DFT results

With PET-MAD-S 1.6 (machine-learned potential), we obtain for a 2D sheet of NbSn$_3$S$_8$ (space group P$\bar{3}$m1) (number of layers: 1) (remark: doubtful: it includes the strain energy of another functional's geometry) a formation energy from the elements of -0.64 eV per atom.

Calculations on SnMoS$_4$ (space group Cm) with MACE-MPA-0 (machine-learned potential) (remark: doubtful: it includes the strain energy of another functional's geometry) yield a formation energy from the elements of -0.27 eV per atom.